First-principles data

Calculations on BNaO6Si2 [P4_3, No. 78] with PBEsol yield a density of 2.67 g/cm3. With r2SCAN, we obtain for the sodium gold nitride Na3AuN4 [P4/mmm, No. 123] a density of 4.71 g/cm3, an atomisation energy per atom of 3.37 eV atom⁻¹ and a density of states at the Fermi level of 0.459 per eV per atom.